Relaxed structures from a DFT study of interstitial C near the interface of SiO2 on the polar faces of 4H-SiC (model 3)

They can include metastable forms and reference structures, such as a clean host or a free molecule. Learned potentials proposed many of the starting structures, and made any amorphous part.

A periodic cell (C92H8O62Si119, charge -1, net moment 1 μB), relaxed in r2SCAN:
281
Lattice="11.0972 0 0 -0.4268 11.089 0 -0.2774 0.1456 26.3739" pbc="T T T"
C 4.128 4.509 0.591
C 3.277 7.497 0.572
C 0.04 0.066 0.728
C 8.035 0.803 0.652
C 5.033 1.54 0.681
C 1.962 2.199 0.733
C 10.133 3.027 0.712
C 7.139 3.776 0.663
C 1.159 5.234 0.727
C 6.317 6.72 0.74
C 5.512 9.658 0.656
C 9.303 5.978 0.773
C 0.336 8.185 0.769
C 8.512 8.996 0.799
C 2.418 10.423 0.82
Si 3.719 2.765 1.224
Si 9.775 1.278 1.26
Si 6.74 2.04 1.298
Si 0.73 3.512 1.323
Si 8.854 4.256 1.311
Si 5.854 4.994 1.293
Si 2.869 5.751 1.253
Si 8.035 7.215 1.324
Si 5.017 7.953 1.284
Si 4.192 10.899 1.265
Si -0.1 6.468 1.353
Si 2.031 8.671 1.357
Si 10.232 9.458 1.388
Si 7.177 10.199 1.351
Si 1.629 0.559 1.601
C 9.733 1.291 3.181
C 6.73 2.035 3.184
C 3.725 2.775 3.15
C 0.751 3.513 3.214
C 8.858 4.25 3.202
C 5.863 4.992 3.179
C 2.889 5.742 3.161
C -0.092 6.471 3.233
C 8.024 7.226 3.206
C 5.015 7.954 3.177
C 2.042 8.679 3.239
C 7.169 10.18 3.216
C 4.172 10.904 3.176
C 10.178 9.437 3.259
C 1.618 0.56 3.387
Si 6.303 0.311 3.836
Si 8.442 2.522 3.828
Si 5.439 3.269 3.813
Si 2.462 4.015 3.822
Si 7.58 5.487 3.829
Si 4.587 6.227 3.82
Si 6.736 8.447 3.823
Si 3.747 9.184 3.841
Si 3.347 1.061 3.875
Si 0.315 1.807 3.895
Si 10.569 4.749 3.854
Si 1.615 6.955 3.859
Si 9.733 7.707 3.867
Si 0.767 9.903 3.923
Si 8.884 10.667 3.856
C 6.303 0.306 5.727
C 8.439 2.524 5.724
C 5.443 3.268 5.712
C 2.466 4.014 5.724
C 10.576 4.75 5.745
C 7.58 5.487 5.725
C 4.592 6.231 5.713
C 1.616 6.963 5.746
C 6.746 8.445 5.702
C 3.745 9.189 5.726
C 8.876 10.663 5.741
C 3.331 1.059 5.759
C 0.325 1.801 5.77
C 9.731 7.705 5.755
C 0.758 9.923 5.784
Si 6.725 2.034 6.348
Si 5.042 7.961 6.328
Si 1.613 0.565 6.401
Si 9.718 1.296 6.376
Si 3.741 2.786 6.373
Si 0.761 3.524 6.386
Si 8.867 4.254 6.357
Si 5.864 4.997 6.351
Si 2.891 5.736 6.38
Si -0.085 6.474 6.392
Si 8.018 7.213 6.359
Si 2.035 8.693 6.378
Si 10.148 9.43 6.4
Si 7.167 10.163 6.355
Si 4.172 10.904 6.379
C 9.721 1.29 8.246
C 6.72 2.029 8.228
C 8.872 4.256 8.235
C 5.856 4.995 8.239
C 8.025 7.211 8.239
C 5.066 7.971 8.18
C 2.024 8.701 8.236
C 7.174 10.159 8.236
C 1.606 0.563 8.291
C 3.73 2.785 8.254
C 0.764 3.519 8.269
C 2.889 5.75 8.277
C -0.078 6.477 8.283
C 10.15 9.431 8.282
C 4.16 10.9 8.259
Si 7.153 3.764 8.841
Si 3.361 7.518 8.813
Si 10.992 0.065 8.929
Si 8.015 0.795 8.857
Si 4.999 1.542 8.876
Si 2.035 2.285 8.93
Si 10.147 3.009 8.878
Si 4.14 4.504 8.915
Si 1.191 5.235 8.939
Si 9.308 5.988 8.886
Si 6.314 6.728 8.857
Si 0.342 8.21 8.936
Si 8.452 8.926 8.912
Si 5.465 9.681 8.87
Si 2.451 10.403 8.937
C 3.502 7.833 10.568
C 8.008 0.788 10.725
C 7.15 3.763 10.702
C 6.338 6.714 10.737
C 10.971 0.071 10.84
C 4.994 1.518 10.758
C 2.024 2.285 10.844
C 10.111 2.968 10.757
C 4.139 4.432 10.811
C 1.099 5.129 10.829
C 9.331 5.984 10.765
C 0.318 8.232 10.838
C 8.454 8.913 10.825
C 5.512 9.719 10.752
C 2.419 10.45 10.835
Si 6.716 2.024 11.282
Si 8.873 4.253 11.314
Si 5.855 4.993 11.315
Si 5.111 7.998 11.346
Si 9.652 1.287 11.426
Si 0.68 3.455 11.44
Si 8.037 7.156 11.429
Si 7.179 10.17 11.382
Si 4.16 10.876 11.39
Si 1.588 0.566 11.462
Si 3.757 2.727 11.488
Si -0.051 6.484 11.458
C 2.76 7.045 11.516
Si 2.031 8.695 11.546
Si 10.146 9.438 11.503
Si 2.758 5.352 11.702
C 6.709 1.997 13.092
C 8.902 4.257 13.141
C 5.843 4.977 13.129
C 5.005 7.877 13.238
C 0.687 3.484 13.34
C 7.133 10.111 13.258
C 4.186 10.876 13.283
C 1.579 0.586 13.354
C 9.591 1.29 13.351
C -0.061 6.488 13.372
C 8.019 7.109 13.359
C 3.78 2.74 13.49
C 2.063 8.774 13.522
C 10.142 9.459 13.478
C 2.835 5.536 13.649
Si 6.314 0.331 13.766
Si 6.725 8.349 13.833
Si 3.342 0.989 13.944
Si 0.205 1.771 13.874
Si 8.275 2.652 13.858
Si 5.635 3.288 13.898
Si 10.517 4.762 13.892
Si 7.525 5.265 13.881
Si 4.615 6.124 13.87
Si 1.651 6.991 14.031
Si 9.713 7.68 14.007
Si 3.838 9.162 13.972
Si 8.766 10.652 13.997
Si 0.782 9.995 14.114
Si 2.361 3.827 14.168
C 7.158 3.724 15.112
O 6.435 0.557 15.388
O 0.012 1.797 15.49
O 10.242 4.845 15.534
O 4.943 5.994 15.482
H 9.696 7.643 15.491
O 6.713 8.277 15.465
O 3.368 0.804 15.575
O 4.231 9.129 15.61
O 8.452 10.682 15.638
O 1.672 7.181 15.699
O 1.997 3.503 15.781
O 0.92 10.237 15.775
H 7.169 3.719 16.197
Si 7.103 11.109 16.446
Si 5.56 8.752 16.496
Si 2.344 0.127 16.627
Si 0.915 2.552 16.587
Si 10.517 4.856 17.121
Si 4.745 6.072 17.067
Si 1.851 6.721 17.229
O 6.302 9.962 17.29
O 1.611 1.361 17.414
O 7.9 1.212 17.461
O -0.111 3.362 17.546
O 3.205 5.888 17.452
O 5.246 7.548 17.536
O 0.649 5.754 17.588
O 5.523 4.874 17.81
O 2.723 10.503 17.825
O 9.328 5.516 18.015
O 1.818 7.822 18.423
Si 7.603 1.668 18.956
O 7.04 3.18 19.028
Si 5.725 4.104 19.209
Si 9.629 6.266 19.442
O 10.505 7.647 19.44
Si 2.587 10.517 19.432
O 4.468 3.168 19.628
O 6.535 0.678 19.691
Si 0.915 8.203 19.72
O 8.999 1.608 19.779
O 3.843 9.61 19.93
O 1.167 9.812 19.853
O 8.178 6.663 20.018
O 3.074 0.925 20.073
O 5.975 5.211 20.362
O 10.42 5.164 20.351
O 5.893 7.87 20.52
Si 3.854 2.173 20.76
Si 6.775 6.546 20.794
Si 4.788 8.929 21.047
O 1.362 7.605 21.173
Si 6.287 0.598 21.302
Si 9.057 1.692 21.384
O 5.036 1.544 21.677
O 2.926 3.04 21.756
O 9.416 3.188 21.835
Si 10.362 4.493 21.817
O 5.59 10.157 21.761
O 10.137 0.663 21.993
O 7.613 1.231 21.985
O 2.806 5.69 22.092
O 3.824 8.119 22.051
Si 2.476 7.267 22.297
O 0.701 4.138 22.442
O 7.112 6.386 22.375
Si 2.304 4.247 22.624
O 9.657 5.57 22.774
O 8.743 9.645 23.24
Si 8.267 6.003 23.427
Si 9.507 11.065 23.434
O 2.018 7.596 23.855
O -0.121 11.028 24.101
O 2.716 4.188 24.205
O 8.675 7.29 24.297
O 9.034 0.844 24.449
Si 8.061 8.751 24.407
O 7.787 4.915 24.492
O 6.454 8.627 24.502
O 7.143 2.44 24.647
O 5.291 4.15 24.594
O 5.967 11.113 24.648
O 4.083 6.415 24.742
O 3.964 9.12 24.669
Si 3.173 7.74 25.043
Si 3.926 4.832 25.101
Si 7.597 1.003 25.177
Si 6.767 3.887 25.189
Si 5.389 9.685 25.177
Si 0.827 0.405 25.55
O 1.366 1.98 25.684
O 8.542 9.454 25.771
O 1.751 10.561 25.767
H 4.763 1.673 25.956
H 9.889 3.199 25.988
H 0.828 5.373 26.001
H 6.057 6.861 26.018
H 0.057 8.34 26.046
H 9.065 6.132 26.059

A periodic cell (C92H8O62Si119, charge -1, net moment 1 μB), relaxed in r2SCAN:
281
Lattice="11.0972 0 0 -0.4268 11.089 0 -0.2774 0.1456 26.3739" pbc="T T T"
C 8.026 0.781 0.65
C 4.123 4.489 0.585
C 3.274 7.478 0.573
C 0.037 0.045 0.72
C 5.028 1.516 0.677
C 1.958 2.176 0.725
C 10.124 3.005 0.701
C 7.131 3.756 0.656
C 1.152 5.214 0.715
C 6.309 6.701 0.738
C 5.508 9.638 0.657
C 9.293 5.958 0.772
C 0.331 8.167 0.764
C 8.507 8.98 0.804
C 2.416 10.401 0.812
Si 3.715 2.742 1.216
Si 2.863 5.731 1.246
Si 9.766 1.255 1.25
Si 6.733 2.019 1.296
Si 0.723 3.49 1.309
Si 8.845 4.234 1.304
Si 5.848 4.974 1.29
Si -0.107 6.449 1.344
Si 8.025 7.196 1.324
Si 5.012 7.935 1.288
Si 4.187 10.876 1.267
Si 2.027 8.652 1.355
Si 10.229 9.44 1.387
Si 7.17 10.178 1.358
Si 1.627 0.533 1.593
C 3.721 2.75 3.139
C 2.883 5.722 3.15
C 9.718 1.263 3.166
C 6.723 2.013 3.183
C 0.742 3.485 3.197
C 8.847 4.227 3.192
C 5.857 4.97 3.174
C -0.101 6.453 3.221
C 8.009 7.208 3.206
C 5.007 7.935 3.179
C 2.038 8.658 3.236
C 7.159 10.154 3.225
C 4.166 10.879 3.182
C 10.174 9.418 3.258
C 1.617 0.526 3.377
Si 6.296 0.29 3.84
Si 8.436 2.501 3.824
Si 5.432 3.248 3.809
Si 2.457 3.991 3.801
Si 10.558 4.728 3.834
Si 7.572 5.467 3.828
Si 4.584 6.207 3.813
Si 1.608 6.936 3.848
Si 6.72 8.422 3.84
Si 3.34 1.04 3.872
Si 0.303 1.766 3.863
Si 9.718 7.689 3.857
Si 3.739 9.16 3.851
Si 0.765 9.873 3.929
Si 8.874 10.642 3.857
C 6.296 0.288 5.732
C 0.304 1.739 5.719
C 8.433 2.505 5.722
C 5.436 3.25 5.709
C 2.458 3.989 5.693
C 10.567 4.73 5.717
C 7.573 5.467 5.724
C 4.592 6.211 5.699
C 1.609 6.944 5.729
C 9.707 7.691 5.736
C 6.717 8.417 5.732
C 3.736 9.165 5.747
C 8.86 10.633 5.745
C 3.322 1.038 5.759
C 0.757 9.882 5.8
Si 6.72 2.019 6.347
Si 0.741 3.457 6.3
Si 2.892 5.719 6.34
Si 1.601 0.534 6.393
Si 9.706 1.267 6.368
Si 3.731 2.772 6.365
Si 8.866 4.24 6.355
Si 5.858 4.979 6.353
Si -0.104 6.47 6.353
Si 8.008 7.19 6.371
Si 5.011 7.925 6.37
Si 2.036 8.652 6.409
Si 10.136 9.402 6.404
Si 7.151 10.137 6.365
Si 4.166 10.888 6.381
C 0.73 3.399 8.121
C 9.701 1.261 8.241
C 6.716 2.022 8.229
C 8.873 4.252 8.24
C 5.844 4.984 8.243
C 2.875 5.73 8.207
C -0.085 6.488 8.219
C 7.15 10.131 8.25
C 1.6 0.528 8.283
C 3.723 2.777 8.25
C 8.024 7.19 8.259
C 5.009 7.926 8.259
C 2.036 8.663 8.302
C 10.139 9.408 8.295
C 4.159 10.89 8.262
Si 1.14 5.123 8.7
Si 7.152 3.763 8.839
Si 10.979 0.049 8.924
Si 8 0.774 8.856
Si 4.995 1.544 8.871
Si 2.023 2.273 8.899
Si 10.146 2.993 8.855
Si 4.101 4.504 8.91
Si 9.348 5.975 8.905
Si 6.312 6.708 8.876
Si 3.3 7.418 8.927
Si 0.327 8.183 8.947
Si 8.44 8.908 8.922
Si 5.441 9.653 8.885
Si 2.452 10.389 8.916
C 1.044 4.748 10.359
C 7.973 0.76 10.729
C 10.077 2.916 10.743
C 7.167 3.775 10.705
C 10.962 0.081 10.842
C 4.99 1.554 10.755
C 2.057 2.172 10.814
C 4.122 4.519 10.823
C 9.353 6.015 10.808
C 6.325 6.727 10.762
C 3.362 7.487 10.847
C 8.444 8.918 10.844
C 5.452 9.674 10.772
C 2.467 10.384 10.812
C 0.312 8.312 10.881
Si 6.718 2.038 11.278
Si 0.699 3.338 11.335
Si 8.909 4.257 11.312
Si 5.874 4.996 11.326
C 1.294 5.737 11.322
Si 1.609 0.505 11.441
Si 9.623 1.271 11.425
Si 5.057 7.959 11.406
Si 7.146 10.152 11.392
Si 4.17 10.906 11.387
Si 3.73 2.785 11.463
Si 8.025 7.173 11.462
Si 2.058 8.701 11.499
Si 10.124 9.488 11.528
Si -0.156 6.679 11.646
Si 3.018 5.823 11.665
C 6.719 2.026 13.091
C 8.917 4.283 13.141
C 5.865 5.014 13.147
C 1.6 0.597 13.329
C 0.723 3.552 13.25
C 5.043 7.919 13.293
C 7.14 10.147 13.274
C 4.189 10.909 13.275
C 9.607 1.327 13.354
C 8.018 7.145 13.408
C 2.081 8.745 13.449
C 3.788 2.799 13.454
C 10.135 9.5 13.513
C 2.941 5.733 13.626
C -0.113 6.586 13.557
Si 6.318 0.367 13.769
Si 0.241 1.824 13.829
Si 3.354 1.044 13.916
Si 8.29 2.681 13.858
Si 5.649 3.322 13.895
Si 10.524 4.796 13.892
Si 7.547 5.287 13.9
Si 6.741 8.4 13.874
Si 4.696 6.183 13.957
Si 3.855 9.192 13.975
Si 8.772 10.708 14.017
Si 2.399 3.943 14.053
Si 1.653 7.046 14.122
Si 9.665 7.756 14.137
Si 0.794 10.014 14.081
C 7.175 3.741 15.118
O 6.419 0.595 15.39
O 0.09 1.877 15.448
O 3.416 0.854 15.545
O 10.233 4.799 15.538
O 5.062 6.012 15.55
O 6.706 8.347 15.507
H 9.547 7.809 15.617
O 4.213 9.182 15.619
O 2.037 3.639 15.686
O 1 10.255 15.733
O 8.44 10.744 15.656
O 1.76 7.305 15.757
H 7.188 3.732 16.203
Si 1.007 2.645 16.524
Si 5.538 8.817 16.523
Si 7.085 11.165 16.458
Si 2.395 0.173 16.595
Si 10.541 4.874 17.115
Si 4.778 6.115 17.121
O 1.698 1.445 17.348
Si 1.892 6.763 17.266
O 6.274 10.032 17.313
O 7.875 1.276 17.466
O 0.005 3.414 17.54
O 0.637 5.841 17.529
O 3.228 5.892 17.453
O 5.211 7.62 17.568
O 2.722 10.53 17.815
O 5.563 4.944 17.892
O 9.348 5.501 18.027
O 1.866 7.814 18.498
Si 7.596 1.692 18.976
O 7.053 3.21 19.086
Si 5.738 4.131 19.269
Si 9.632 6.267 19.45
O 10.509 7.65 19.44
Si 2.584 10.532 19.425
O 4.474 3.187 19.641
O 6.524 0.698 19.696
Si 0.911 8.217 19.75
O 8.998 1.6 19.785
O 1.161 9.831 19.847
O 3.839 9.623 19.924
O 8.174 6.658 20.014
O 3.074 0.941 20.063
O 5.976 5.214 20.445
O 10.425 5.171 20.364
O 5.889 7.878 20.522
Si 3.851 2.183 20.764
Si 6.781 6.565 20.82
Si 4.778 8.936 21.045
O 1.328 7.638 21.215
Si 6.278 0.605 21.308
Si 9.055 1.686 21.391
O 5.027 1.55 21.685
O 2.917 3.047 21.752
O 9.412 3.185 21.835
Si 10.357 4.489 21.826
O 5.579 10.163 21.76
O 10.13 0.651 21.995
O 7.607 1.231 21.989
O 3.809 8.122 22.041
O 2.781 5.698 22.086
Si 2.462 7.274 22.311
O 0.692 4.128 22.45
O 7.135 6.442 22.397
Si 2.294 4.25 22.625
O 9.655 5.565 22.784
O 8.739 9.626 23.241
Si 8.274 6.007 23.447
Si 9.502 11.047 23.435
O 2.014 7.591 23.869
O -0.124 11.005 24.095
O 2.71 4.185 24.202
O 8.691 7.28 24.332
O 9.03 0.827 24.448
Si 8.061 8.738 24.416
O 7.772 4.904 24.483
O 6.454 8.607 24.504
O 7.141 2.423 24.643
O 5.283 4.13 24.585
O 5.963 11.094 24.643
O 4.082 6.401 24.739
O 3.966 9.103 24.668
Si 3.924 4.819 25.099
Si 3.175 7.726 25.051
Si 7.591 0.984 25.176
Si 6.759 3.869 25.183
Si 5.389 9.666 25.18
Si 0.826 0.38 25.544
O 1.367 1.955 25.674
O 8.529 9.454 25.777
O 1.751 10.536 25.759
H 4.76 1.642 25.953
H 9.876 3.175 25.976
H 0.823 5.356 25.99
H 6.046 6.845 26.017
H 0.056 8.327 26.041
H 9.051 6.116 26.059

A periodic cell (C92H8O62Si119, charge -1, net moment 1 μB), relaxed in r2SCAN:
281
Lattice="11.0972 0 0 -0.4268 11.089 0 -0.2774 0.1456 26.3739" pbc="T T T"
C 4.112 4.479 0.592
C 3.261 7.466 0.565
C 0.028 0.032 0.728
C 8.022 0.77 0.651
C 5.019 1.505 0.678
C 1.949 2.164 0.731
C 10.119 2.992 0.706
C 7.122 3.745 0.655
C 1.144 5.201 0.723
C 6.302 6.689 0.738
C 5.498 9.627 0.656
C 9.287 5.946 0.767
C 0.322 8.153 0.77
C 8.5 8.963 0.798
C 2.405 10.39 0.821
Si 3.706 2.732 1.218
Si 2.854 5.721 1.25
Si 9.762 1.243 1.258
Si 6.726 2.007 1.293
Si 0.716 3.477 1.316
Si 8.838 4.222 1.3
Si 5.84 4.963 1.29
Si -0.115 6.435 1.348
Si 8.02 7.183 1.323
Si 5.002 7.921 1.28
Si 4.178 10.865 1.266
Si 2.018 8.637 1.356
Si 10.219 9.425 1.389
Si 7.164 10.165 1.35
Si 1.615 0.524 1.602
C 3.714 2.737 3.145
C 9.72 1.253 3.179
C 6.718 1.998 3.18
C 0.738 3.474 3.206
C 8.845 4.213 3.193
C 5.851 4.957 3.175
C 2.876 5.708 3.158
C -0.106 6.436 3.229
C 8.008 7.194 3.206
C 5.001 7.918 3.175
C 2.031 8.643 3.24
C 7.156 10.141 3.219
C 4.16 10.865 3.179
C 10.168 9.403 3.263
C 1.606 0.52 3.389
Si 6.292 0.274 3.836
Si 8.43 2.486 3.822
Si 5.428 3.232 3.806
Si 2.45 3.976 3.811
Si 10.557 4.711 3.842
Si 7.569 5.452 3.822
Si 4.576 6.192 3.815
Si 6.716 8.409 3.831
Si 3.735 9.145 3.846
Si 3.335 1.023 3.872
Si 0.302 1.769 3.891
Si 1.602 6.921 3.855
Si 9.717 7.673 3.862
Si 0.759 9.862 3.93
Si 8.869 10.63 3.858
C 6.293 0.268 5.727
C 8.429 2.486 5.718
C 5.436 3.23 5.704
C 2.456 3.97 5.709
C 10.566 4.711 5.732
C 7.573 5.451 5.715
C 4.583 6.191 5.707
C 1.606 6.924 5.742
C 9.713 7.67 5.749
C 6.718 8.404 5.721
C 3.735 9.146 5.737
C 8.859 10.624 5.746
C 3.323 1.016 5.755
C 0.312 1.76 5.768
C 0.754 9.875 5.799
Si 6.716 1.995 6.344
Si 8.857 4.217 6.345
Si 5.862 4.959 6.339
Si 1.603 0.526 6.398
Si 9.705 1.258 6.376
Si 3.735 2.744 6.36
Si 0.752 3.486 6.373
Si 2.884 5.69 6.356
Si -0.101 6.437 6.37
Si 8.002 7.176 6.359
Si 5.014 7.911 6.357
Si 2.036 8.643 6.401
Si 10.134 9.392 6.399
Si 7.149 10.123 6.367
Si 4.165 10.865 6.379
C 9.709 1.253 8.249
C 6.714 1.989 8.223
C 3.729 2.737 8.237
C 8.866 4.219 8.221
C 5.862 4.958 8.221
C 2.884 5.686 8.234
C -0.095 6.444 8.249
C 8.011 7.178 8.239
C 5.016 7.906 8.235
C 1.597 0.527 8.286
C 0.759 3.484 8.258
C 2.033 8.644 8.283
C 10.134 9.399 8.28
C 7.149 10.113 8.253
C 4.156 10.86 8.257
Si 7.151 3.722 8.831
Si 8.002 0.754 8.866
Si 4.997 1.502 8.877
Si 2.036 2.252 8.921
Si 10.142 2.977 8.867
Si 4.154 4.452 8.876
Si 1.18 5.214 8.891
Si 9.296 5.951 8.868
Si 6.306 6.686 8.87
Si 3.32 7.397 8.894
Si 0.313 8.169 8.921
Si 8.44 8.891 8.923
Si 5.436 9.625 8.893
Si 2.448 10.377 8.923
Si 10.557 11.12 8.93
C 7.996 0.744 10.737
C 10.146 2.972 10.741
C 7.158 3.721 10.692
C 9.317 5.954 10.744
C 6.32 6.689 10.747
C 4.986 1.494 10.756
C 2.036 2.258 10.83
C 4.154 4.442 10.761
C 1.18 5.222 10.78
C 3.326 7.377 10.768
C 0.311 8.188 10.811
C 8.454 8.886 10.837
C 5.431 9.617 10.778
C 2.434 10.382 10.815
C 10.543 11.136 10.838
Si 6.709 1.989 11.294
Si 8.875 4.223 11.301
Si 5.875 4.957 11.305
Si 9.661 1.278 11.43
Si 0.738 3.506 11.399
Si 2.89 5.663 11.438
Si -0.085 6.465 11.433
Si 8.031 7.133 11.434
Si 5.018 7.891 11.433
Si 2.057 8.624 11.41
Si 7.141 10.111 11.401
Si 4.153 10.847 11.426
Si 1.578 0.531 11.48
Si 3.758 2.738 11.476
Si 10.158 9.425 11.529
C 6.706 1.972 13.106
C 8.901 4.237 13.12
C 5.866 4.957 13.12
C 2.282 8.417 13.174
C 0.7 3.562 13.271
C -0.054 6.487 13.346
C 8.073 7.088 13.349
C 5.085 7.855 13.316
C 7.12 10.097 13.274
C 4.174 10.86 13.296
C 1.526 0.661 13.361
C 9.601 1.313 13.359
C 2.912 5.583 13.37
C 3.784 2.729 13.461
C 10.119 9.487 13.504
Si 6.291 0.306 13.792
Si 0.205 1.883 13.854
Si 8.27 2.646 13.857
Si 5.638 3.277 13.894
Si 10.5 4.786 13.859
Si 7.543 5.253 13.872
Si 4.648 6.121 13.855
Si 1.707 6.876 13.932
Si 6.784 8.313 13.862
Si 3.316 0.97 13.954
Si 2.405 3.9 14.01
Si 9.75 7.688 14.013
Si 8.739 10.674 13.986
Si 3.838 9.144 14.083
C 2.036 9.309 14.323
Si 0.567 10.246 14.381
C 7.165 3.719 15.108
O 6.423 0.513 15.418
O 0.065 2.059 15.468
O 10.174 4.907 15.489
O 4.816 5.899 15.479
H 9.758 7.637 15.495
O 6.885 8.187 15.492
O 3.309 0.856 15.585
O 1.856 7.071 15.584
O 8.471 10.732 15.628
O 2.05 3.774 15.66
O 4.441 9.085 15.679
O 0.546 10.695 16.001
H 7.178 3.71 16.193
Si 1.002 2.829 16.531
Si 5.74 8.662 16.536
Si 7.124 11.104 16.461
Si 2.247 0.361 16.7
Si 10.474 5.011 17.067
Si 4.729 6.018 17.074
Si 1.882 6.807 17.174
O 6.459 9.892 17.327
O 1.75 1.732 17.433
O 7.869 1.236 17.459
O -0.031 3.581 17.526
O 0.552 6.003 17.468
O 5.407 7.425 17.536
O 3.199 5.968 17.561
O 5.454 4.758 17.769
O 2.589 10.643 17.857
O 9.279 5.602 17.995
O 1.798 7.947 18.342
Si 7.59 1.67 18.962
O 7.042 3.187 19.07
Si 5.705 4.088 19.207
Si 9.606 6.32 19.434
O 10.498 7.688 19.438
Si 2.549 10.557 19.461
O 6.512 0.692 19.698
O 4.459 3.165 19.674
Si 0.916 8.229 19.686
O 8.995 1.574 19.767
O 3.83 9.641 19.889
O 1.153 9.828 19.913
O 8.169 6.716 20.037
O 3.049 0.936 20.154
O 10.393 5.192 20.319
O 5.951 5.256 20.297
O 5.872 7.904 20.499
Si 3.846 2.182 20.812
Si 6.746 6.576 20.771
Si 4.766 8.962 21.019
O 1.389 7.561 21.106
Si 6.28 0.616 21.312
Si 9.067 1.673 21.37
O 5.044 1.567 21.718
O 2.912 3.041 21.804
O 9.45 3.169 21.795
Si 10.345 4.508 21.779
O 5.564 10.176 21.758
O 10.134 0.638 21.992
O 7.621 1.231 21.983
O 3.805 8.152 22.027
O 2.845 5.691 22.093
Si 2.481 7.265 22.264
O 0.69 4.204 22.417
O 7.054 6.383 22.358
Si 2.289 4.271 22.631
O 9.593 5.548 22.738
O 8.727 9.621 23.238
Si 8.213 5.987 23.403
Si 9.495 11.038 23.43
O 2.016 7.579 23.827
O -0.134 10.991 24.101
O 2.667 4.206 24.222
O 8.646 7.26 24.283
Si 8.045 8.725 24.403
O 9.026 0.814 24.451
O 7.731 4.903 24.472
O 6.439 8.606 24.504
O 7.139 2.416 24.644
O 5.251 4.096 24.594
O 5.952 11.091 24.649
O 4.082 6.394 24.746
O 3.949 9.1 24.668
Si 3.16 7.716 25.028
Si 3.903 4.813 25.104
Si 7.587 0.977 25.175
Si 6.737 3.858 25.179
Si 5.374 9.662 25.176
Si 0.814 0.368 25.549
O 1.356 1.943 25.682
O 8.535 9.417 25.771
O 1.738 10.525 25.769
H 4.748 1.633 25.954
H 9.875 3.159 25.981
H 0.815 5.34 25.998
H 6.044 6.831 26.017
H 0.044 8.311 26.046
H 9.045 6.105 26.052
